Calculated properties

Compound	System	Method	Remark	Result
gas-phase reaction of Rh(acac)(cod) with CH3CH2I to give Rh(C2H5)(acac)(cod)I	acac: acetylacetonate, cod: 1,5-cyclooctadiene	PW6B95-D3(BJ)//ωB97X-D3(BJ)	the same calculation in ωB97M-V missed its lab check on transition metals' reaction enthalpies	ΔH_rxn at 298 K 5.3 kJ mol⁻¹
isolated Mn atom on a WSe2 monolayer under 3% in-plane biaxial tensile strain	-	r2SCAN+rVV10	this method missed its lab check on barriers; may depend on the cell and k-mesh	ΔE_hop, easy direction 0.311 eV